Simulation summary

We ran transition-state theory on rev-vdW-DF2//r²SCAN+rVV10 on the reaction SiH2Cl2(g) → SiHCl2* + H* (dissociative adsorption) at the two atoms of one dimer (bare Si and bare Si) on clean Si(001)-2×1 (2.36 nm² cell) (remark: r2SCAN+rVV10 missed its lab check on barriers) and found that its log10 of the rate constant of crossing the barrier in s⁻¹ (from the adsorbed state, 800 °C) is 11.2 and its log10 of the rate constant of crossing the barrier in s⁻¹ (from the adsorbed state, 1000 °C) is 11.3. We ran transition-state theory on r²SCAN+rVV10 on the reaction O-H* + SiMe3(NHSiMe3) → O-SiMe2(NHSiMe3)* + CH4 (first ligand exchange) on OH-functionalized amorphous SiO2 (4.1 groups/nm²) (1.45 nm² supercell) (remark: this method missed its lab check on barriers; one patch of a glass that a learned potential made) and found that its log10 of the rate constant of crossing the barrier in s⁻¹ (from the adsorbed state, 100 °C) is -6.1, its log10 of the rate constant of crossing the barrier in s⁻¹ (from the adsorbed state, 200 °C) is -1.9, its log10 of the rate constant of crossing the barrier in s⁻¹ (from the adsorbed state, 300 °C) is 0.8 and its log10 of the rate constant of crossing the barrier in s⁻¹ (from the adsorbed state, 400 °C) is 2.8.